Calculated properties

CaPtSb (Pnma) | r2SCAN | elastic constant (C44) 50.9 GPa | elastic constant (C55) 41.1 GPa | elastic constant (C66) 31.2 GPa
Sc5CuAg4 (P4/mmm) | r2SCAN | elastic constant (C11) 122 GPa | elastic constant (C12) 72.7 GPa | elastic constant (C13) 75.3 GPa | elastic constant (C33) 122 GPa | elastic constant (C44) 49.2 GPa | elastic constant (C66) 45.6 GPa
Ni2SiO4 olivine | r2SCAN+U | elastic constant (C44) 86.2 GPa | elastic constant (C55) 82.2 GPa | elastic constant (C66) 72.8 GPa
PdZr2S4 (Cm) | r2SCAN | elastic constant (C44) 45.3 GPa | elastic constant (C55) 34.1 GPa | elastic constant (C66) 17.5 GPa | elastic constant (C15) 2.9 GPa | elastic constant (C25) -4.6 GPa | elastic constant (C35) -25.1 GPa
BaPd2S3 (P4_12_12) | r2SCAN (remark: elastically unstable) | elastic constant (C11) 58.2 GPa | elastic constant (C12) 59.4 GPa | elastic constant (C13) 47.2 GPa | elastic constant (C33) 116 GPa | elastic constant (C44) 8.7 GPa | elastic constant (C66) 4.4 GPa
Ni3Ir2Pt2 (C2/m) | r2SCAN | elastic constant (C44) 123 GPa | elastic constant (C55) 78.3 GPa | elastic constant (C66) 151 GPa | elastic constant (C15) -7.7 GPa | elastic constant (C25) 2.3 GPa | elastic constant (C35) 49.9 GPa
Sr2In2Ga (C2/m) | r2SCAN | elastic constant (C44) 35.1 GPa | elastic constant (C55) 23.6 GPa | elastic constant (C66) 22.4 GPa | elastic constant (C15) -5.3 GPa | elastic constant (C25) 7.7 GPa | elastic constant (C35) -3.7 GPa
Mg4Ni2Ga3 (C2/m) | r2SCAN | elastic constant (C46) -18.7 GPa
C14H20CoSi2 (P2_1) | r2SCAN+rVV10 | elastic constant (C11) 16.2 GPa | elastic constant (C12) 8.8 GPa | elastic constant (C13) 5.4 GPa | elastic constant (C22) 17.2 GPa | elastic constant (C23) 4.4 GPa | elastic constant (C33) 24.6 GPa
HfNbSb (Pnma) | r2SCAN | elastic constant (C44) 74.8 GPa | elastic constant (C55) 53.6 GPa | elastic constant (C66) 109 GPa
La3CoZn (C2/m) | r2SCAN | elastic constant (C11) 59.7 GPa | elastic constant (C12) 28.6 GPa | elastic constant (C13) 25.5 GPa | elastic constant (C22) 72.3 GPa | elastic constant (C23) 28.2 GPa | elastic constant (C33) 61.3 GPa
BaBiO2I (Cmcm) | r2SCAN | elastic constant (C11) 87.1 GPa | elastic constant (C12) 21.3 GPa | elastic constant (C13) 23.5 GPa | elastic constant (C22) 37.3 GPa | elastic constant (C23) 23.6 GPa | elastic constant (C33) 109 GPa